Calculated properties

MgMo₉Zn₇Al₁₈Ge(100) surface (space group P1) by the study of adsorption in HSE06+D4 (starting from r²SCAN's structures) => N adsorption energy (HSE06+D4) -1.82 eV